DFT results

In2O3 (Ia-3) with Mo on 1.56% of the In sites (4.8×10²⁰ cm⁻³), periodic array of neutral dopants, site beside 6 O, at the undoped r2SCAN lattice, a competing form, moved to the site beside 6 O, site symmetry 2 | DFT-r2SCAN (remark: not checked against measurements) | relative energy with respect to the preferred configuration with site symmetry -3: 0.04 eV | mean NN distance dNN of Mo: 2.066 Å | distance from Mo to its closest neighboring atom: 2.013 Å | length of the longest bond between molybdenum and its nearest neighbours: 2.170 Å | Mo offset from the regular lattice position: 0.03 Å | total moment μ_tot per dopant: 2.04 Bohr magnetons